[PBEsol ΔSCF on r²SCAN+rVV10 geometries] pristine tungsten (110) substrate, surface W atom (bonded to 10 W, and to S of the adsorbate; 0.1 Å above the adsorbate-free surface's top heavy atom; one of 2 alike) beside intact adsorbed EtSH, at a coverage of 0.88/nm² (remark: its lab check passed, but had no case like this; at best metastable, as a reacted form is lower): tungsten 4f7/2 electron binding energy below the Fermi level after calibration against a single experimental peak = 31.21 eV, W 4f7/2 BE shift from the substrate signal = -0.18 eV